Simulation summary

- Si2N2O in the amorphous state, reaction Si-N + CH3OH → Si-OCH3 + H-N of one molecule with one Si-N bond, one representative bond, length 1.75 Å, reacting Si center with 1 O and 3 N neighbors, departing N with 3 Si at 87° and 134° relative to the bond: r2SCAN on r2SCAN+rVV10 geometries (remark: not checked against measurements; a learned potential made the glass; other bonds change too) ΔE(free molecule + empty glass → pre-reaction complex) -0.18 eV
- GeO2 in the amorphous state, reaction Ge-O + NH3 → Ge-NH2 + H-O of one molecule with one Ge-O bond, representative 1.76 Å Ge–O bond, attacked Ge with Ge–O distances 1.76, 1.76, 1.76, 1.77 Å, leaving O bonded to 2 Ge at 126° to the bond: r2SCAN on r2SCAN+rVV10 geometries (remark: not checked against measurements; a learned potential made the glass; other bonds change too; includes a lasting rearrangement of the glass) ΔE(free molecule + empty glass → pre-reaction complex) -0.91 eV
- Ga2O3 in the amorphous state, reaction Ga-O + NH3 → Ga-NH2 + H-O of one molecule with one Ga-O bond, a single typical 1.84 Å bond between the attacked Ga (bound to 4 O) and the leaving O (bound to 3 Ga, angles to the bond 114° and 114°): PBE0-D3(BJ) on r2SCAN+rVV10 geometries (remark: not checked against measurements; a learned potential made the glass; other bonds change too; the search is unsure in glasses with a metal; includes a lasting rearrangement of the glass) ΔE(free molecule + empty glass → pre-reaction complex) 0.53 eV
- ZnSnO3 in the amorphous state, reaction Zn-O + H2 → Zn-H + H-O of one molecule with one Zn-O bond, one representative bond, r = 2.07 Å, attacked atom Zn (neighbors O ×4), leaving atom O (neighbors Zn ×3, Sn ×1, angles to the bond 80°/109°/125°): r2SCAN on r2SCAN+rVV10 geometries (remark: not checked against measurements; a learned potential made the glass; other bonds change too; the search is unsure in glasses with a metal; the energy may include a settling of the glass) ΔE(free molecule + empty glass → pre-reaction complex) 0.71 eV
- sp²-bonded amorphous BN, reaction B-N + H2S → B-SH + H-N of one molecule with one B-N bond, for one 1.41 Å B–N bond chosen for its low-energy transition state, attacked B coordinated by 3 N, leaving N by 3 B, B–N–B angles 112° and 123° to that bond: r2SCAN on r2SCAN+rVV10 geometries (remark: not checked against measurements; the glass is a bond-switching model) ΔE(free molecule + empty glass → pre-reaction complex) -0.09 eV
- Al2SiO5 in the amorphous state, reaction Al-O + HCl → Al-Cl + H-O of one molecule with one Al-O bond, one typical reaction site, bond length 1.81 Å, first shell of the attacked Al: 4 O, of the leaving O: 1 Si and 2 Al at 112° and 122° to the bond: PBE0-D3(BJ) on r2SCAN+rVV10 geometries (remark: not checked against measurements; a learned potential made the glass; other bonds change too; the search is unsure in glasses with a metal) ΔE(free molecule + empty glass → pre-reaction complex) -0.15 eV
- OH-containing amorphous SiO2 (OH/Si molar ratio 1/6, cell composition Si36O75H6), reaction Si-O + CH3OH → Si-OCH3 + H-O of one molecule with one Si-O bond, single 1.63 Å bond picked for low TS energy, attacked Si 4-fold coordinated by O, leaving O 2-fold coordinated by Si, bond angle at that O 138°: r2SCAN+rVV10 (remark: not checked against measurements; the glass is a bond-switching model) ΔE(free molecule + empty glass → pre-reaction complex) -0.65 eV
- Hf2Si2O5N2 in the amorphous state, reaction Si-N + HBr → Si-Br + H-N of one molecule with one Si-N bond, single site selected for low E_TS, d(Si–N) = 1.78 Å, attacked Si bonded to 2 O + 2 N, leaving N to 1 Si + 3 Hf at θ = 98°, 112°, 136° from this bond: r2SCAN on r2SCAN+rVV10 geometries (remark: not checked against measurements; a learned potential made the glass; other bonds change too; the search is unsure in glasses with a metal) ΔE(free molecule + empty glass → pre-reaction complex) 0.86 eV
- amorphous SrTiO3, reaction Ti-O + H2 → Ti-H + H-O of one molecule with one Ti-O bond, at one 1.84 Å bond picked for a low product, with the attacked Ti bonded to 5 O, and the leaving O to 1 Ti and 4 Sr at angles of 89°, 95°, 105° and 159° to the bond: r2SCAN+rVV10 (remark: not checked against measurements; a learned potential made the glass; other bonds change too; the search is unsure in glasses with a metal) ΔE(free molecule + empty glass → pre-reaction complex) 0.30 eV
- amorphous TiSi2O6, reaction Ti-O + NH3 → Ti-NH2 + H-O of one molecule with one Ti-O bond, at one 1.82 Å bond picked for a low transition state, with the attacked Ti bonded to 6 O, and the leaving O to 1 Si and 1 Ti at an angle of 140° to the bond: r2SCAN+rVV10 (remark: not checked against measurements; a learned potential made the glass; other bonds change too; the search is unsure in glasses with a metal) ΔE(free molecule + empty glass → pre-reaction complex) -1.02 eV
- amorphous SiOCN containing 11 atomic percent hydrogen (modeled as Si40O40N18C10H14), reaction Si-C + HBr → Si-Br + H-C of one molecule with one Si-C bond, one representative 1.88 Å bond forming angles of 106°, 106° and 129° at C, with 2 O, 1 N and 1 C substituents on the attacked Si and 2 H and 2 Si on the leaving C: r2SCAN+rVV10 (remark: not checked against measurements; the glass is a bond-switching model) ΔE(free molecule + empty glass → pre-reaction complex) -0.55 eV
- organosilicate glass (SiCOH) with 25% of its bridges as Si-CH2-Si (Si32C16O48H32 model), reaction Si-C + HBr → Si-Br + H-C of one molecule with one Si-C bond, at one 1.87 Å Si–C linkage selected for a low-energy saddle point, target Si bonded to 2 O and 2 C, leaving C to 2 H and 2 Si, with Si–C–X angles of 109°, 110° and 111°: r2SCAN on r2SCAN+rVV10 geometries (remark: not checked against measurements; the glass is a bond-switching model) ΔE(free molecule + empty glass → pre-reaction complex) -0.22 eV
- amorphous SiBCN with 8% H (modelled as Si28B24N54C8H10), reaction B-N + HBr → B-Br + H-N of one molecule with one B-N bond, at one 1.43 Å bond picked as typical, with the attacked B bonded to 2 N and 1 C, and the leaving N to 2 B and 1 Si at angles of 107° and 120° to the bond: r2SCAN on r2SCAN+rVV10 geometries (remark: not checked against measurements; the glass is a bond-switching model; this glass's gap and easiest reactions may be those of defects) ΔE(free molecule + empty glass → pre-reaction complex) -0.40 eV
- a-SiC:H with 42 at.% H (modeled as Si40C44H60), reaction Si-CH3 + CH3OH → Si-OCH3 + CH4 of one molecule with one Si-CH3 bond, bond length 1.87 Å, one bond selected for a low transition-state energy, attacked Si (CN: 1 H, 3 C), leaving C (CN: 3 H, 1 Si) at 107°, 112° and 114° to the Si–C bond: r2SCAN+rVV10 (remark: not checked against measurements; the glass is a bond-switching model) ΔE(free molecule + empty glass → pre-reaction complex) -0.13 eV
- amorphous GeSe2, reaction Se-Se + HBr → Se-Br + H-Se of one molecule with one Se-Se bond, at one 2.34 Å bond picked for a low transition state and for a low product, with the attacked Se bonded to 1 Se and 1 Ge, and the leaving Se to 1 Se and 1 Ge at an angle of 101° to the bond: PBE0-D3(BJ) on r2SCAN+rVV10 geometries (remark: not checked against measurements; a learned potential made the glass; counted from a lower form of the glass) ΔE(free molecule + empty glass → pre-reaction complex) -0.53 eV
- InGaZnO4 in the amorphous state, reaction Zn-O + H2 → Zn-H + H-O of one molecule with one Zn-O bond, one representative bond, r = 2.06 Å, attacked atom Zn (neighbors O ×5), leaving atom O (neighbors Zn ×2, In ×2, angles to the bond 84°/115°/138°): rev-vdW-DF2 on r2SCAN+rVV10 geometries (remark: not checked against measurements; a learned potential made the glass; the search is unsure in glasses with a metal) ΔE(free molecule + empty glass → pre-reaction complex) 0.63 eV